First-principles data

formula	case	theory	remark	Zn 1s binding energy shift in the initial-state approximation, relative to the Zn mean in the pristine film [eV]	Zn 1s binding energy shift in the initial-state approximation, relative to the same atom without the defect [eV]
non-crystalline Ga-Zn oxide of metal composition Ga:Zn = 1:1	Zn atom (bonded to 4 O; 3.30 Å from the defect) at an O vacancy holding two H (charge 0; as two H on metals; the missing O was bonded to 2 Ga and 1 Zn; nearest metals Ga at 1.7 Å, Ga at 2.0 Å, Zn at 2.4 Å, Zn at 3.0 Å and Zn at 3.3 Å)	r2SCAN	not checked against measurements; a learned potential made the glass; with the core hole its sign may differ	0.31	-0.14
non-crystalline In–Ga–Zn oxide with [In]:[Ga]:[Zn] = 2:3:1	Zn atom (bonded to 4 O; 3.71 Å from the defect) at an O vacancy with one H 2.0 Å away (charge -1; as H on metal; the missing O was bonded to 1 In and 2 Ga; the metals nearest to the vacant site are In at 1.5 Å, Ga at 2.0 Å, Ga at 2.6 Å, Zn at 3.3 Å and Ga at 3.4 Å)	r2SCAN	not checked against measurements; a learned potential made the glass; it may ionize in a larger cell; metals trap two of the electrons, and in HSE06 such forms are almost never as stable as charge +1; without the cell's charged background, about 0.2 eV higher per unit of positive charge; with the core hole its sign may differ	0.26	-0.02
amorphous In-Ga-Zn oxide (In:Ga:Zn = 2:1:3)	Zn atom (bonded to 4 O; 3.59 Å from the defect) at interstitial H (charge -1; as H on metal; nearest metals Ga at 1.6 Å, In at 1.9 Å, Zn at 2.7 Å, Zn at 3.0 Å and Ga at 3.2 Å)	r2SCAN	not checked against measurements; a learned potential made the glass; usually not the lowest form at this charge; without the cell's charged background, about 0.2 eV higher per unit of positive charge; with the core hole its sign may differ	-0.41	-0.40
non-crystalline In–Ga–Zn oxide with [In]:[Ga]:[Zn] = 1:3:6	Zn atom (bonded to 4 O; 3.07 Å from the defect) at an O vacancy holding one H (charge -1; as H on metal; the missing O was bonded to 4 Zn; nearest metals Zn at 1.6 Å, Zn at 1.8 Å, Zn at 1.8 Å, Zn at 2.3 Å and Zn at 3.1 Å)	r2SCAN	not checked against measurements; a learned potential made the glass; metals trap two of the electrons, and in HSE06 such forms are almost never as stable as charge +1; without the cell's charged background, about 0.2 eV higher per unit of positive charge; with the core hole its sign may differ	0.08	-0.22
non-crystalline In-Zn oxide of metal composition In:Zn = 1:2	Zn atom (bonded to 4 O; to 5 O without the defect; 3.29 Å from the defect) at an O vacancy holding two H (charge 0; as two H on metals; the missing O was bonded to 1 In and 3 Zn; nearest metals Zn at 1.9 Å, Zn at 2.0 Å, In at 2.1 Å, Zn at 2.7 Å and Zn at 2.9 Å)	r2SCAN	not checked against measurements; a learned potential made the glass; with the core hole its sign may differ	0.06	-0.02
non-crystalline In–Ga–Zn oxide with [In]:[Ga]:[Zn] = 3:1:1	Zn atom (neighbours O at 1.92, 1.93 and 1.98 Å; H at 1.75 Å; nearest metal Ga at 2.96 Å; 1.75 Å from the defect) at an O vacancy holding two H (charge 0; as two H on metals; the missing O was bonded to 4 In; nearest metals In at 2.1 Å, In at 2.2 Å, In at 2.4 Å, In at 2.6 Å and In at 3.8 Å)	r2SCAN	not checked against measurements; a learned potential made the glass; the structure isn't a minimum in HSE06; with the core hole its sign may differ	0.40	0.34
non-crystalline Ga-Zn oxide of metal composition Ga:Zn = 1:2	Zn atom (bonded to 4 O; to 5 O without the defect; 2.33 Å from the defect) at an O vacancy (charge +2; the missing O was bonded to 1 Ga and 3 Zn; nearest metals Zn at 2.3 Å, Zn at 2.8 Å, Zn at 3.3 Å, Zn at 3.3 Å and Zn at 3.6 Å)	r2SCAN	not checked against measurements; a learned potential made the glass; includes a lasting rearrangement of the glass; without the cell's charged background, about 0.2 eV higher per unit of positive charge; with the core hole its sign may differ	0.42	0.45
non-crystalline Ga-Zn oxide of metal composition Ga:Zn = 1:5	Zn atom (bonded to 4 O; 3.65 Å from the defect) at an O vacancy holding one H (charge -1; as H on metal; the missing O was bonded to 4 Zn; nearest metals Zn at 1.6 Å, Zn at 1.8 Å, Zn at 2.1 Å, Zn at 2.3 Å and Zn at 3.1 Å)	r2SCAN	not checked against measurements; a learned potential made the glass; it may ionize in a larger cell; metals trap two of the electrons, and in HSE06 such forms are almost never as stable as charge +1; without the cell's charged background, about 0.2 eV higher per unit of positive charge; with the core hole its sign may differ	-0.23	-0.26
amorphous InGaZnO4 (cooled at 3 K/ps)	Zn atom (neighbours O at 1.90, 1.94, 1.98 and 2.06 Å; nearest metal Ga at 2.74 Å; 2.34 Å from the defect) at interstitial H (charge +1; as a hydroxyl; nearest metals Zn at 2.3 Å, Zn at 2.4 Å, Zn at 2.5 Å, Ga at 2.6 Å and In at 2.9 Å)	r2SCAN	not checked against measurements; a learned potential made the glass; includes a lasting rearrangement of the glass; without the cell's charged background, about 0.2 eV higher per unit of positive charge; with the core hole its sign may differ	0.47	0.61
non-crystalline In-Zn oxide of metal composition In:Zn = 1:5	Zn atom (bonded to 4 O; 2.66 Å from the defect) at an O vacancy holding one H (charge -1; as H on metal; the missing O was bonded to 2 In and 2 Zn; nearest metals Zn at 1.8 Å, In at 2.3 Å, In at 2.4 Å, Zn at 2.7 Å and Zn at 3.6 Å)	r2SCAN	not checked against measurements; a learned potential made the glass; it may ionize in a larger cell; metals trap two of the electrons, and in HSE06 such forms are almost never as stable as charge +1; without the cell's charged background, about 0.2 eV higher per unit of positive charge; with the core hole its sign may differ	-0.07	-0.06
amorphous In-Ga-Zn oxide (In:Ga:Zn = 2:1:1)	Zn atom (bonded to 4 O; 3.38 Å from the defect) at an O vacancy (charge 0; the missing O was bonded to 1 In and 2 Ga; nearest metals In at 1.6 Å, Ga at 1.7 Å, Ga at 2.2 Å, Zn at 3.4 Å and Zn at 3.5 Å)	r2SCAN	not checked against measurements; a learned potential made the glass; with the core hole its sign may differ	0.36	0.19
non-crystalline In–Ga–Zn oxide with [In]:[Ga]:[Zn] = 3:1:2	Zn atom (bonded to 3 O and 1 H; to 4 O without the defect; 1.88 Å from the defect) at an O vacancy holding two H (charge +2; as one H on metal and a hydroxyl; the missing O was bonded to 1 In and 2 Zn; nearest metals Zn at 1.9 Å, Zn at 2.0 Å, In at 2.1 Å, In at 3.3 Å and Ga at 3.4 Å)	r2SCAN	not checked against measurements; a learned potential made the glass; without the cell's charged background, about 0.2 eV higher per unit of positive charge; with the core hole its sign may differ	1.10	1.09
non-crystalline In–Ga–Zn oxide with [In]:[Ga]:[Zn] = 4:1:1	Zn atom (bonded to 4 O; 3.76 Å from the defect) at an O vacancy holding one H (charge +1; as H on metal; the missing O was bonded to 3 In; nearest metals In at 2.1 Å, In at 2.2 Å, In at 2.2 Å, In at 3.0 Å and In at 3.5 Å)	r2SCAN	not checked against measurements; a learned potential made the glass; without the cell's charged background, about 0.2 eV higher per unit of positive charge; with the core hole its sign may differ	0.30	0.17
non-crystalline In–Ga–Zn oxide with [In]:[Ga]:[Zn] = 1:1:4	Zn atom (bonded to 5 O; 3.94 Å from the defect) at an O vacancy (charge 0; the missing O was bonded to 1 Ga and 2 Zn; nearest metals Ga at 1.5 Å, Zn at 1.7 Å, Zn at 2.2 Å, Zn at 3.1 Å and Zn at 3.2 Å)	r2SCAN	not checked against measurements; a learned potential made the glass; with the core hole its sign may differ	0.22	0.08